Y-Ru-Bi compound Y5Ru2Bi [I4/mcm] by r²SCAN -> field gradient Vzz (Ru) -6.93 ×10²¹ V/m², field gradient's asymmetry (Ru) 0.48, quadrupole coupling size (Ru) 77.1 MHz, highest NQR line (Ru) 22.2 MHz, field gradient Vzz (Bi) 0.77 ×10²¹ V/m², field gradient's asymmetry (Bi) 0.00
SrAlVO5 [C2/c] by r²SCAN -> electron mass (at 11° from [101]) 2.6 m_e, electron mass (along b) 3.1 m_e, electron mass (at 12° from [10−1]) 3.9 m_e